compound	symmetry	case	theory	remark	result
WS3	P4/nmm	-	PBE	-	elastic tensor component C11 85.82 GPa; elastic tensor component C12 44.12 GPa; elastic tensor component C13 1.37 GPa; elastic tensor component C33 3.15 GPa; elastic tensor component C44 -0.42 GPa
ordered Zn0.75Cd0.25F2	Pm-3m	-	PBE	doubtful: the cell is unstable against strain in DFT	elastic tensor component C11 217.8 GPa; elastic tensor component C12 55.28 GPa; elastic tensor component C44 -40.13 GPa
PbTe2Zn	P3m1	-	LDA	-	elastic tensor component C11 56.81 GPa; elastic tensor component C12 24.09 GPa; elastic tensor component C13 19.85 GPa; elastic tensor component C33 50.21 GPa; elastic tensor component C44 -15.93 GPa
B2 RhTi	Pm-3m	-	PBE	doubtful: the cell is unstable against strain in DFT	elastic tensor component C11 148.7 GPa; elastic tensor component C12 207.0 GPa; elastic tensor component C44 60.11 GPa
NaCl-type tin(II) selenide	-	-	RPBE	-	elastic tensor component C11 110.3 GPa; elastic tensor component C12 11.31 GPa
BaAl2SnO6	P4/mmm	-	rigid-ion Morse (force field)	-	elastic tensor component C11 207.1 GPa; elastic tensor component C12 226.2 GPa; elastic tensor component C13 134.1 GPa; elastic tensor component C33 304.0 GPa; elastic tensor component C44 89.31 GPa
KIn2Ga	F-43m	-	PET-MAD-S 1.6 (machine-learned potential)	-	elastic tensor component C11 35.17 GPa; elastic tensor component C12 22.93 GPa; elastic tensor component C44 -11.77 GPa
GaAl4BN6	P3m1	-	SevenNet-0 (machine-learned potential)	-	elastic tensor component C11 156.4 GPa; elastic tensor component C12 333.4 GPa; elastic tensor component C13 114.9 GPa; elastic tensor component C33 414.1 GPa; elastic tensor component C44 74.09 GPa
HfS4Sn	P-4m2	-	PET-MAD-S 1.6 (machine-learned potential)	-	elastic tensor component C11 66.00 GPa; elastic tensor component C12 151.9 GPa; elastic tensor component C13 44.13 GPa; elastic tensor component C33 68.24 GPa; elastic tensor component C44 -53.88 GPa
GaN3Sc2	P-3m1	same cell size and shape as Sc2InN3	PBE	-	elastic tensor component C11 283.3 GPa; elastic tensor component C12 79.22 GPa; elastic tensor component C13 27.69 GPa; elastic tensor component C33 320.6 GPa; elastic tensor component C44 36.92 GPa
MgPbTe4Zn2	P-4m2	-	PBE	doubtful: the cell is unstable against strain in DFT	elastic tensor component C11 52.00 GPa; elastic tensor component C12 17.85 GPa; elastic tensor component C13 30.09 GPa; elastic tensor component C33 53.83 GPa; elastic tensor component C44 -75.13 GPa
Ag2ClF	P4/mmm	-	PET-MAD-S 1.6 (machine-learned potential)	-	elastic tensor component C11 58.56 GPa; elastic tensor component C12 56.78 GPa; elastic tensor component C13 44.06 GPa; elastic tensor component C33 109.1 GPa; elastic tensor component C44 -1.46 GPa
Ba2LaO6Ta	R-3	-	PBE	doubtful: the cell is unstable against strain in DFT	elastic tensor component C11 163.5 GPa; elastic tensor component C12 129.3 GPa; elastic tensor component C13 85.07 GPa; elastic tensor component C33 166.9 GPa; elastic tensor component C44 4.09 GPa
O3PbRu	Pm-3m	same cell size and shape as BaRuO3	SevenNet-0 (machine-learned potential)	-	elastic tensor component C11 134.2 GPa; elastic tensor component C12 147.0 GPa; elastic tensor component C44 44.73 GPa
AgCoO2 (silver cobaltite)	R-3m	-	revPBE	doubtful: the cell is unstable against strain in DFT	elastic tensor component C11 272.1 GPa; elastic tensor component C12 101.8 GPa; elastic tensor component C13 68.71 GPa; elastic tensor component C33 118.9 GPa; elastic tensor component C44 -9.75 GPa
cubic titanium(II) hydride	-	-	r²SCAN	doubtful: the cell is unstable against strain in DFT	elastic tensor component C11 92.66 GPa; elastic tensor component C12 177.3 GPa; elastic tensor component C44 -50.02 GPa